amorphous InGaZnO4 generated with a cooling rate of 270 K/ps, O atom (bonded to 3 In and 1 Zn; 2.50 Å from the defect) at an O vacancy (charge +2; the missing O was bonded to 2 In and 1 Ga; nearest metals In at 2.6 Å, In at 2.6 Å, Zn at 2.8 Å, In at 2.9 Å and Ga at 3.1 Å) by r²SCAN (remark: not checked against measurements; a learned potential made the glass; without the cell's charged background, about 0.2 eV higher per unit of positive charge; with the core hole its sign may differ) → initial-state O 1s core-level binding energy shift relative to the O average in the defect-free film 0.72 eV, O 1s binding energy shift without final-state effects, relative to the same atom in the absence of the defect 0.54 eV